Simulation summary

With SevenNet-l3i5+D3(BJ) (machine-learned potential), we obtain for A-type yttrium sesquioxide (space group P-3m1) an E_f of -3.6 eV per atom. Measurements on Y2O3 (cubic, Ia-3) find a formation enthalpy of -455.4 kcal/mol (298 K).
Calculations on trigonal ScGe2InTe5 (space group P3m1) with rev-vdW-DF2 yield an E_f of -0.4 eV per atom.
With PET-OMAD-S (machine-learned potential), we obtain for monoclinic TaNb3As2Bi2 (space group Cm) an E_f of -0.2 eV per atom.
Calculations on trigonal AlB2P3 (space group P3m1) with DFT-r2SCAN (remark: doubtful: it includes the strain energy of another functional's geometry) yield an E_f of 0.0 eV per atom.
With PBE+D3(BJ), we obtain for orthorhombic SrInSn (space group Pnma) an E_f of -0.5 eV per atom.
With PW91, we obtain for tetragonal bismuth nickel oxide (space group P4mm) (remark: doubtful: it includes the strain energy of another functional's geometry) an E_f of -0.9 eV per atom.
Calculations on tetragonal HfZrTi2O8 (space group I-4) with SevenNet-0+D3(BJ) (machine-learned potential) yield an E_f of -3.3 eV per atom.
Calculations on Hf2CP (space group R-3m) with DFT-PBE yield an E_f of -1.1 eV per atom.
Calculations on orthorhombic HfTaTiN3 (space group Imm2) with DFT-PBE (remark: doubtful: it includes the strain energy of another functional's geometry) yield an E_f of -1.7 eV per atom.
Calculations on orthorhombic TiVO4 (space group Pmc21) with optB86b-vdW (remark: doubtful: it includes the strain energy of another functional's geometry) yield an E_f of -2.8 eV per atom.
Calculations on trigonal InAl2As2Sb (space group P3m1) with DFT-r2SCAN yield an E_f of -0.4 eV per atom.
With DFT (LDA), we obtain for trigonal MgZn5S6 (space group P3m1) an E_f of -1.0 eV per atom.